Computed values

With r2SCAN+rVV10, we obtain for the initially bare AlN(101̄0) surface at HBr coverage of 6.5 nm⁻² (surface unit cell of 0.93 nm²) (remark: from a provisional projection) an arithmetic mean of the Br-Al ICOHP over added Br atoms bonded to 1 Al of -6.69 eV and an ICOBI-derived mean bond order of Br–Al bonds formed by added Br having 1 Al in the first coordination shell of 0.88.
With r2SCAN+rVV10, we obtain for the clean Al(111) surface after uptake of 7.3 Br atoms/nm² (surface unit cell of 0.83 nm²) (remark: a rebuilt layer, which a real surface needn't reach; from a provisional projection) an arithmetic mean of the Br-Al ICOHP over added Br atoms bonded to 2 Al of -3.63 eV and an ICOBI-derived mean bond order of Br–Al bonds formed by added Br having 2 Al in the first coordination shell of 0.51.
Calculations on initially bare NiAl(110), after adsorbing 13.0 Br per nm² (0.92 nm² cell) with r2SCAN+rVV10 (remark: a rebuilt layer, which a real surface needn't reach; from a provisional projection) yield an arithmetic mean of the Br-Al ICOHP over added Br atoms bonded to 1 Al of -6.66 eV and an ICOBI-derived mean bond order of Br–Al bonds formed by added Br having 1 Al in the first coordination shell of 0.96.
With r2SCAN+rVV10, we obtain for the originally bare (0001) face of alpha-Al₂O₃ after uptake of 10.2 HBr molecules per square nanometer (surface unit cell of 1.37 nm²) (remark: a rebuilt layer, which a real surface needn't reach; from a provisional projection) an arithmetic mean of the Br-Al ICOHP over added Br atoms bonded to 1 Al of -6.06 eV and an ICOBI-derived mean bond order of Br–Al bonds formed by added Br having 1 Al in the first coordination shell of 0.81.